Computed values

According to r2SCAN+rVV10, wurtzite AlN with Mg on 12.5% of the cation sites and Hf on 12.5% of the cation sites, with the dopants confined to every second basal plane (stress-free, Al36Mg6Hf6N48 cell) has a longitudinal sound velocity v_33^D of 8.54 km/s.
According to DFT-r2SCAN, a Ga atom (bonded to 4 O at 1.85 to 1.88 Å) (the lower in coupling of 2 such) in underdense amorphous InGaZnO4 of density 4.75 g/cm³ (quenched structure 6, no defects) (remark: such values missed their lab check; a learned potential made the glass) has a ⁷¹Ga quadrupolar coupling constant C_Q of 9.9 MHz and an asymmetry parameter of the nuclear quadrupole interaction of 0.74.
According to PW6B95-D3(BJ)//ωB97X-D3(BJ), the gas-phase oxidative addition of HCl to Ir(CH2CHCH2)(CO)3 to form IrH(CH2CHCH2)Cl(CO)3 (remark: the same calculation in ωB97M-V missed its lab check on transition metals' reaction enthalpies; the path may end in a higher isomer of the product) has an enthalpy change from reactants to products at 298 K of -16.6 kJ/mol.
According to DFT-r2SCAN, Na_i in zircon-type ZrSiO4 has a sodium Bader net charge at a total defect charge of +1 of 0.83 e and a sodium Bader net charge at a total defect charge of 0 of 0.82 e.
According to DFT (LDA), tetragonal (P42/nmc) HfO2 with Sc on 6.25% of the cation sites and compensating vacancies on 1.56% of the O sites (clamped to the polar phase's (111) plane at +3% biaxial strain, in its own lowest orientation, one quasi-random Hf30Sc2O63 cell) (remark: not checked against measurements; the tetragonal cell is distorted, and is tetragonal only on average) has a shortest cell edge in the pseudocubic setting of 5.053 angstrom, an intermediate pseudocubic lattice parameter of 5.056 angstrom and a longest pseudocubic lattice parameter of 5.160 angstrom.
At the PBE0-D3(BJ)//ωB97X-D3(BJ) level, the gas-phase dissociative electron attachment e⁻ + ReO2(NH2) → ReO(NH2)⁻ + O (remark: not checked against measurements; a ground state's spin is unsure) shows a reaction threshold energy from thermochemistry at 0 K of 5.76 eV.
According to r2SCAN + Boltzmann transport with electron-phonon scattering, orthorhombic MoPt in Pmma, No. 51 (cell setting with b < a < c) (remark: this method missed its lab check on Hall coefficients for a constant mean free path; so anisotropic that a polycrystal's value can lie far from the mean) has an ordinary Hall coefficient R_0 at 295 K in a weak field parallel to a (negative for electron-like carriers) of 4.87 ×10⁻¹⁰ m³/C, an ordinary Hall coefficient for B ∥ b and ω_cτ ≪ 1 at 295 K (R_H < 0 for electrons) of 6.36 ×10⁻¹⁰ m³/C, a 295 K low-field ordinary Hall coefficient (B along c, electrons negative, holes positive) of 2.32 ×10⁻¹⁰ m³/C, a low-field ordinary Hall constant at 295 K, averaged over field directions (positive if hole-like) of 4.51 ×10⁻¹⁰ m³/C and a phonon-limited μ_H at 295 K (from directional averages) of 25 cm²/(V s).
According to optB88-vdW//r2SCAN+rVV10, dicarbonyl(cyclopentadienyl)(ethyl)ruthenium adsorbed on amorphous Al2O3 with 7.2 OH per nm² (1.11 nm² cell) (remark: not checked against measurements; includes a surface proton's move; one patch of a glass that a learned potential made; the slab has a lower form) has a molecular ΔE_ads (negative for binding) of -1.05 eV.